First-principles data

| compound | symmetry | functional | remark | result | observed |
|---|---|---|---|---|---|
| Cr3Si-type Nb3Al | - | PBEsol | - | lattice constant a 5.144 Å; density 7.459 g/cm³; mean distance to the nearest neighbour 2.648 Å | a = 5.187 Å (Cr3Si type, as cast), density 7.2 g/cm³ |
| VMn2Al | P4_2/mmc, #131 | PBE | doubtful | net moment 0.5 μB per atom | VMn2Al (L2_1, Fm-3m): saturation moment per atom 0.455 μB |